Simulation summary

At the DFT-r2SCAN level, polar orthorhombic (Pca21) Hf0.25Zr0.75O2 with La on 6.25% of the cation sites and compensating vacancies on 1.56% of the O sites (zero stress, single Zr23Hf7La2O63 SQS, single domain, axis 1 ∥ long axis, axis 3 ∥ P (fluorite reference)) (remark: not checked against measurements) shows a piezoelectric stress constant e33 of -1.45 C/m2, a piezoelectric stress constant e31 of -1.92 C/m2, a piezoelectric stress constant e32 of -1.86 C/m2, a piezoelectric stress constant e15 of -0.39 C/m2 and a piezoelectric stress constant e24 of 0.62 C/m2.